{"compound": "cesium silver indium bromide", "space_group": "P4/mmm", "method": "PET-OMat-S (machine-learned potential)", "volume [A^3/atom]": 36.0}
{"compound": "TaWCN", "space_group": "Pmm2", "system": "-2% biaxial strain in the (001) plane", "method": "PBEsol", "volume [A^3/atom]": 10.2}
{"compound": "BaCaZr₂O₆", "space_group": "P4/mmm", "method": "PBEsol", "volume [A^3/atom]": 14.2}
{"compound": "Fe₂CoPd", "space_group": "P4/mmm", "method": "PBEsol", "volume [A^3/atom]": 12.1}